Computed values

* Ga2Pu (P6/mmm, #191): r2SCAN meta-GGA unscreened Drude plasma frequency ħω_p 3.36 eV, lowest plasmon energy 13.49 eV, negative of the ratio of the real to the imaginary part of the permittivity at 633 nm 0.00, solar absorptance of an opaque sample 52 %, visible light transmittance of a 10 nm film 37 %, width of the photon-energy range with hyperbolic dispersion 0.00 eV
* Ba8PtAu4 (R-3m): r2SCAN meta-GGA Ba 5d contribution to N(EF) in states per eV per Ba atom 0.59, Pt 5d contribution to N(EF) in states per eV per Pt atom 0.043, Au 5d contribution to N(EF) in states per eV per Au atom 0.016
* FeMnTiV (P4mm, #99): r2SCAN meta-GGA log-log slope of magnetic moment versus volume 2.70, B 86.3 GPa
* CaCu2O4 (Pmna): r2SCAN meta-GGA rate of change of the band gap with pressure -2.6 meV/GPa, theoretical hydrostatic deformation potential of the gap (dE_g/dlnV) 0.21 eV, theoretical V(∂Eg^dir/∂V) -0.01 eV, B 82.1 GPa
* BaCl2EuH2O2 (P3m1, #156): r2SCAN with spin–orbit coupling total spin magnetisation (μ₀M_spin) 0.51 T
* MoPd3 (R-3m): r2SCAN meta-GGA mean atomic volume 15 Å^3/atom
* Ca2O3Rb2 (P21/c, #14): HSE06 hybrid DFT theoretical bandgap energy 3.9 eV
* CuDyPb (P63/mmc, #194): r2SCAN meta-GGA (remark: metallic, and in good metals electrons carry most of the heat) B/G 1.78, speed of sound (longitudinal) 3.55 km s⁻¹, shear-wave speed cs 2.01 km s⁻¹, Debye sound velocity vD 2.24 km s⁻¹, Debye temperature TD 236 K, κL,min 0.53 W/m·K
* Fe2NiV (P4/mmm, #123): r2SCAN meta-GGA electric field gradient Vzz at V -0.05 ×10²¹ V/m², (Vxx − Vyy)/Vzz at the V site 0.00, modulus of the vanadium nuclear quadrupole coupling e²Qq/h 0.064 MHz, highest-frequency V NQR line 0.014 MHz, electric field gradient Vzz at Fe 2.49 ×10²¹ V/m², (Vxx − Vyy)/Vzz at the Fe site 0.60
* CuRh4Ti3 (P4/mmm, #123): r2SCAN meta-GGA electric field gradient Vzz at Rh 4.90 ×10²¹ V/m², (Vxx − Vyy)/Vzz at the Rh site 0.19, electric field gradient Vzz at Cu 0.07 ×10²¹ V/m², (Vxx − Vyy)/Vzz at the Cu site 0.00, modulus of the copper nuclear quadrupole coupling e²Qq/h 0.383 MHz, highest-frequency Cu NQR line 0.192 MHz
* Ba2Bi2Zn (Cmc21, #36): r2SCAN+rVV10 electric field gradient Vzz at Zn -1.84 ×10²¹ V/m², (Vxx − Vyy)/Vzz at the Zn site 0.59, modulus of the zinc nuclear quadrupole coupling e²Qq/h 5.44 MHz, highest-frequency Zn NQR line 1.54 MHz
* BaO4OsRb2 (I-4, #82): r2SCAN meta-GGA mean Bader atomic volume of rubidium 23.0 Å³, mean Bader atomic volume of barium 25.3 Å³, mean Bader atomic volume of osmium 19.8 Å³, mean Bader atomic volume of oxygen 15.3 Å³
* BH3Li (C2/m, #12): r2SCAN meta-GGA energy above the ground-state hull 10 meV atom⁻¹, cohesive energy (E_coh) 3.33 eV per atom, ρ 0.95 g cm⁻³
* UGa2 (P6/mmm): r2SCAN meta-GGA product of resistivity and electron mean free path along the least favourable axis 36.0 ×10⁻¹⁶ Ω m²
* C3NTi4 (Pm-3m, #221): r2SCAN meta-GGA abs. cross section per particle volume (small sphere in water, 400–700 nm) 11 μm²/μm³, abs. cross section per particle volume (small sphere in water, 700–1350 nm) 9.1 μm²/μm³
* layered antiperovskite Li7O2Br3 (I4/mmm): r2SCAN meta-GGA energy separation between the two highest valence bands 0.00 eV
* CoHfSc (C2/m, #12): r2SCAN meta-GGA intraband plasma frequency 2.14 eV, Fermi velocity vF (rms) 2.14 ×10⁵ m/s, λ × ρ0 24.4 ×10⁻¹⁶ Ω m², smallest principal plasma frequency 1.62 eV, max. plasma freq. 2.51 eV, ρλ product along the best axis 18.6 ×10⁻¹⁶ Ω m²
* Au3Ca2CuGe4 (P-4m2, #115): r2SCAN meta-GGA Ge 4p PDOS per atom integrated over occupied states 3.3, centroid of the occupied Ge 4p PDOS (EF = 0) -3.31 eV
* Ba4CN4 (Pnma, #62): r2SCAN meta-GGA electric field gradient Vzz at C -3.74 ×10²¹ V/m², (Vxx − Vyy)/Vzz at the C site 0.01
* GaPt3Si4Y2 (P-4m2, #115): r2SCAN meta-GGA imaginary dielectric function ε2 (interband only) at 3 eV 15, imaginary dielectric function ε2 (interband only) at 5 eV 8.3
* C10H16O5 (P-1, #2): r2SCAN+rVV10 me* at 13° from a 2.8 m_e, electron effective mass me* (13° off the b-axis) 6.9 m_e, conduction-band effective mass normal to the (001) plane 24 m_e
* GeSiSrZn2 (I4mm, #107): r2SCAN meta-GGA average Sr Bader charge 1.38 e, average Zn Bader charge 0.09 e, average Ge Bader charge -0.89 e, average Si Bader charge -0.66 e
* ordered K1.5Li0.5CdH4 (P-3m1, #164): r2SCAN meta-GGA conduction-band density-of-states effective mass 0.87 m_e, effective DOS Nc (T = 300 K) 2.1e+19 cm^-3, ΔE to next CB 0.98 eV, effective mass of holes 1.7 m_e, hole DOS effective mass 6.1 m_e, VB effective density of states at 300 K 3.8e+20 cm^-3
* As2Te5 (C2/m): r2SCAN+rVV10 shear modulus G 16.0 GPa, Young's modulus E 39.5 GPa, ν 0.24, ρ 6.00 g cm⁻³, B 19.6 GPa, AU 3.3